DFT results

At the optB88-vdW//r2SCAN+rVV10 level, the reaction O-[C2H6ClSi]* + Hf(NMe2)4 → O-Hf(NMe2)3* + [C2H6ClSi]NMe2 (Hf(NMe2)4 = tetrakis(dimethylamido)hafnium) at a full inhibitor layer of dichlorodimethylsilane (bound by SiMe2Cl2 + H* → SiC2H6Cl* + HCl; 3.3 per nm²) on amorphous HfO2 with 6.7 OH per 100 Å² of surface (1.19 nm² surface unit cell) (remark: not checked against measurements; a higher saddle may lie on the way; an unconfirmed saddle; one patch of a glass that a learned potential made) shows an ETS − E(separated reactants) of 0.70 eV and an ETS − EIS, with the adsorbed state as initial state (IS) of 1.69 eV.
According to rev-vdW-DF2//r2SCAN+rVV10, the reaction Mo(CO)6 → Mo(CO)5* + CO* at a full inhibitor layer of methanesulfonic acid (bound by MeSO3H → CH3SO3* + ½ H2; 5.6 per nm²) on clean (100)-oriented TiN surface (1.78 nm² surface unit cell) (remark: not checked against measurements; from a constrained structure, not a true saddle; its electronic state is in doubt) has an ETS − E(separated reactants) of 6.98 eV, an ETS − EIS, with the adsorbed state as initial state (IS) of 7.27 eV and a change in transition-state energy on inhibition, inhibited minus uninhibited, most favourable site on each surface of 7.55 eV.
At the r2SCAN+rVV10 level, the reaction HfCp(NMe2)3 → Hf(C5H5)(NMe2)2* + NMe2* (HfCp(NMe2)3 = (cyclopentadienyl)tris(dimethylamido)hafnium) at a full inhibitor layer of butyltrihydroxysilane (bound by Si(nBu)(OH)3 → SiC4H11O3* + ½ H2; 5.4 per nm²) on bare Cu(111) slab (1.48 nm² surface unit cell) (remark: not checked against measurements; a surface atom is drawn up, over an unknown barrier; from a constrained structure, not a true saddle; its electronic state is in doubt; the reference layer relaxed to a lower form) shows an ETS − E(separated reactants) of 3.13 eV, an ETS − EIS, with the adsorbed state as initial state (IS) of 3.71 eV and a change in transition-state energy on inhibition, inhibited minus uninhibited, most favourable site on each surface of 3.90 eV.
According to rev-vdW-DF2//r2SCAN+rVV10, the reaction Ru(EtCp)2 → C14H17Ru* + H* (by C-H scission, on the surface's metal atoms; Ru(EtCp)2 = bis(ethylcyclopentadienyl)ruthenium) at a full inhibitor layer of (dimethylamino)trimethylsilane (bound by SiMe3(NMe2) → SiC3H9* + C2H6N*; 1.1 per nm²), less one molecule per cell, on O-precovered Ru(0001) (θ = 0.25 ML, hcp hollows, 2×2 structure) (1.76 nm² surface unit cell) (remark: not checked against measurements) has an ETS − E(separated reactants) of -0.74 eV, an ETS − EIS, with the adsorbed state as initial state (IS) of 0.47 eV, a change in transition-state energy on inhibition, inhibited minus uninhibited, most favourable site on each surface of 0.08 eV and a reaction energy from the separated reactants to the adsorbed products of -1.05 eV.
At the rev-vdW-DF2//r2SCAN+rVV10 level, the reaction [C4H9S]* + HfCl4 → Cl* + [C4H9S]HfCl3* at a full inhibitor layer of butanethiol (bound by BuSH → C4H9S* + ½ H2; 5.3 per nm²), less one molecule per cell, on O-precovered W(110) (θ = 0.5 ML, threefold hollows, 2×1 structure) (1.70 nm² surface unit cell) (remark: not checked against measurements; the reference layer relaxed to a lower form; the top may be a constrained point on the way into the layer) shows an ETS − E(separated reactants) of 0.88 eV.